[hybrid DFT (HSE06)] CaHf2Pt3 (P4/mmm): computed band gap = 0.00 eV
[PET-OMat-S (machine-learned potential)] MgNbCo2 (Fm-3m): formation energy = -0.07 eV per atom
[DFT (r2SCAN)] KSiO2H (Cmcm), on the lattice of KCO2H: mean distance to the nearest neighbour = 1.732 Å, mean distance from the Si site to its 3 nearest neighbours = 1.512 Å
[DFT (r2SCAN)] RuRh2In3 (P4/mmm): density of states within about 0.2 eV of the Fermi level = 0.327 states/eV per atom
[DFT (r2SCAN)] Zr2WRu3Si3 (Amm2), -1.5% biaxial strain in the (001) plane: longest distance from Si to its first shell of neighbours = 2.766 Å, strain normal to the (001) plane = 1.343 %
[MACE-MPA-0 (machine-learned potential)] MgYNi2 (P63/mmc): lowest optical phonon at the zone centre (negative if imaginary) = 82.87 cm⁻¹
[DFT (r2SCAN)] AuPbBi (P3m1): volume = 29.5 Å³ per atom
[r2SCAN+D3(BJ)] Ti2Se3Te (P-6m2), -2.4% uniaxial strain along [0001]: lattice constant a = 3.552 Å, lattice constant c = 25.15 Å, density = 5.563 g/cm³, mean distance to the nearest neighbour = 2.620 Å, shortest distance from Te to its first shell of neighbours = 2.737 Å, longest distance from Te to its first shell of neighbours = 2.737 Å